Simulation summary

Ba2Sn3 (space group Cmce, no. 64) was studied in r2SCAN, where its ⟨q_Bader⟩(Ba) equals 1.18 e and its ⟨q_Bader⟩(Sn) equals -0.79 e.

Zn2MnTe3 (space group P3m1) was studied in r2SCAN+rVV10, where its magnetic moment per atom equals 0.00 Bohr magnetons per atom.

Within r2SCAN, YSe2 (space group P21/c, no. 14) is found to have a K0 of 74 GPa.

Hf5B6 (space group Cmmm, no. 65) was studied in r2SCAN, where its imaginary part of the interband dielectric function at 0.5 eV equals 34, its imaginary part of the interband dielectric function at 0.75 eV equals 26, its imaginary part of the interband dielectric function at 1 eV equals 25, its imaginary part of the interband dielectric function at 1.25 eV equals 21, its imaginary part of the interband dielectric function at 1.5 eV equals 14 and its imaginary part of the interband dielectric function at 2 eV equals 14.